Calculated properties

HSE12 gives a (100)-oriented monoclinic cesium calcium manganese chloride CsCaMnCl$_{6}$ surface (space group C2, monoclinic) (slab thickness = 13.8 Å) a largest spin moment on one atom of 3.890 μB.

DFT (r2SCAN) gives a lead substitutional on indium (Pb$_{\mathrm{In}}$) in tetragonal Zr$_{3}$Pd$_{2}$In intermetallic (space group P4/mmm, tetragonal) (sublattice concentration 1/4) a lattice constant a of 3.234 Å, a lattice constant c of 11.41 Å and a mean distance from the doped site to its 12 nearest neighbours of 3.185 Å.

MACE-MPA-0 (machine-learned potential) gives monoclinic Fe$_{3}$Co$_{6}$NiPd$_{5}$ intermetallic (space group Cm, monoclinic) a volume of 13.0 Å³/atom.

rMS-RPBEl predicts that a (001)-oriented surface of orthorhombic BaRhIn$_{2}$ intermetallic (space group Cmcm, orthorhombic) (slab thickness = 8.0 Å) has a density of states within about 0.2 eV of the Fermi level of 0.583 states/eV per atom.

vdW-DF2 predicts that a (100)-oriented tetragonal SrAg$_{2}$GeSi surface (space group I4mm, tetragonal) (slab thickness = 4.4 Å) (remark: doubtful: it includes the strain energy of another functional's geometry) has a surface energy of 0.74 J/m2.

hybrid DFT (HSE06) gives a (10$\bar{1}$0)-oriented surface of hexagonal Mg$_{3}$Y$_{3}$Pd$_{2}$Au intermetallic (space group P$\bar{6}$2m, hexagonal) (slab thickness = 12.9 Å) a density of states within about 0.2 eV of the Fermi level of 0.723 states/eV per atom.

hybrid DFT (HSE06) predicts that the (11-20) surface of InBiTe2 (space group R-3m) (9.0 Å film) has a theoretical smallest direct gap of 0.717 eV.

DFT (PBEsol) gives rhombohedral BaMgSe$_{2}$O$_{8}$ (space group R$\bar{3}$, rhombohedral) a mean electron mass of 0.53 m_e.

DFT (PBEsol) gives hexagonal YPt$_{2}$Al intermetallic (space group P6$_{3}$/mmc, hexagonal) an elastic constant C33 of 199.0 GPa, an elastic constant C44 of 59.99 GPa, a Poisson's ratio (Hill average) of 0.336, a longitudinal speed of sound in a polycrystal of 4.297 km/s, a transverse speed of sound in a polycrystal of 2.135 km/s and an elastic Debye temperature of 271.1 K.

DFT (r2SCAN) gives tetragonal chromium indium sulfide Cr$_{2}$InS$_{4}$ (space group I4$_{1}$/amd, tetragonal) a density of states within about 0.4 eV of the Fermi level of 0.368 states/eV per atom, a spin polarisation near the Fermi level of 73.83 % and a largest spin moment on one atom of 3.217 μB.

DFT (r2SCAN) gives a (11$\bar{2}$0)-oriented surface of trigonal Ni$_{2}$CuAl$_{2}$ intermetallic (space group P3m1, trigonal) (slab thickness = 7.9 Å) a work function of 4.67 eV.

hybrid DFT (HSE06) gives a (110)-oriented tetragonal Hg$_{2}$SeTe surface (space group I$\bar{4}$2d, tetragonal) (slab thickness = 6.7 Å) an electron affinity of 4.16 eV.

DFT (PBEsol) gives a silver substitutional on magnesium (Ag$_{\mathrm{Mg}}$) in orthorhombic Sr$_{4}$Mg$_{3}$ intermetallic (space group Cmmm, orthorhombic) (sublattice concentration 1/12) a density of states within about 0.4 eV of the Fermi level of 1.056 states/eV per atom.

mTASK gives the (100) surface of Ba2PdPH (space group P21/m) (13.0 Å film) an ionization energy of 0.51 eV.

DFT (r2SCAN) gives a (11$\bar{2}$0)-oriented hexagonal chromium nitride CrN$_{2}$ surface (space group P$\bar{6}$m2, hexagonal) (slab thickness = 6.7 Å) (remark: doubtful) a work function of 3.30 eV.

WC predicts that a (100)-oriented surface of monoclinic TiNb$_{4}$ intermetallic (space group C2/m, monoclinic) (slab thickness = 20.2 Å) has a work function of 3.80 eV.